First-principles data

r²SCAN run on RbAc(HF2)2F2 (C2/c, #15) finished: r²SCAN bandgap excluding SOC = 7.61 eV